Compound  Space group  Theory  Result
Sc10Ga3Ge3  P-62m, No. 189  r2SCAN  Js 0.017 T; degree of spin polarisation at the Fermi energy 3 %
Ca4IrCu  C2/c, No. 15  r2SCAN  average Bader charge of Ca 1.16 e; average Bader charge of Ir -2.44 e; average Bader charge of Cu -2.21 e